Calculated properties

crystal  system  functional  remark  distance from the attacked Se to the leaving Se [Å]  distance from the attacked Se to the molecule's Cl [Å]  distance from the molecule's Cl to the transferred H [Å]  distance from the leaving Se to the transferred H [Å]
GeSe₂ in non-crystalline form  reaction Se-Se + HCl → Se-Cl + H-Se of one molecule with one Se-Se bond, at one 2.44 Å bond picked as typical, with the attacked Se bonded to 1 Ge and 1 Se, and the leaving Se to 1 Ge and 1 Se at an angle of 93° to the bond, in the product  r2SCAN+rVV10  a learned potential made the glass  3.97  2.27  2.85  1.49